First-principles data

We ran DFT (LDA) on the (010) surface plane of ordered NiGe₀.₅Si₀.₅ (Pmc2₁, no. 26) (16.9 Å thick layer) and found that its density of states at the Fermi level is 0.456 states/eV per atom.

We ran DFT (PBE) on B27 TiSi and found that its density of states at the Fermi level is 0.255 states/eV per atom.

When the (010) surface plane of NiSi (Pmmn, no. 59) (4.9 Å thick layer) is calculated with AM05, the density of states at the Fermi level is 0.503 states/eV per atom.

We ran DFT (LDA) on a (010) film of TaTiSi2 (about 10 Å thick (on the ordered crystal's own axes)) and found that its density of states at the Fermi level is 0.549 states/eV per atom.

We ran DFT (PBEsol) on the (010) surface of CaHfSi2 (Amm2) (10.0 Å film) and found that its density of states at the Fermi level is 0.553 states/eV per atom.

We ran vdW-DF-cx on the (100) surface plane of AgSi₄ (Fmmm, no. 69) (9.8 Å thick layer) (remark: doubtful) and found that its density of states at the Fermi level is 0.274 states/eV per atom.

We ran PBE+SOC on TiGe (P6₃/mmc, no. 194) and found that its density of states at the Fermi level is 0.246 states/eV per atom and its mean Fermi velocity is 3.374 10⁵ m/s.

We ran DFT (LDA) on a two-dimensional structure of SnCuO₂ (Cm, no. 8) (N = 2 layers) and found that its density of states at the Fermi level is 0.272 states/eV per atom.

When a two-dimensional structure of VSeTe (P3̄m1, no. 164) (N = 2 layers) is calculated with DFT (LDA), the density of states at the Fermi level is 0.744 states/eV per atom, the spin polarisation near the Fermi level is 10.73 % and the largest spin moment on one atom is 0.540 μB.

When the (110) surface plane of ScTaRu₂ (Fm3̄m, no. 225) (4.4 Å thick layer) is calculated with DFT (LDA) (remark: doubtful), the density of states at the Fermi level is 0.490 states/eV per atom.

When the (010) surface plane of ordered Hf₀.₅Ti₀.₅Ge (P2₁/m, no. 11) (9.5 Å thick layer) is calculated with DFT (PBEsol), the density of states at the Fermi level is 0.311 states/eV per atom.

When a film, in (001) orientation, of CoSi (approximately 9 Å thick, with Pd on the outermost Co sites) is calculated with DFT (r2SCAN), the density of states at the Fermi level is 0.324 states/eV per atom.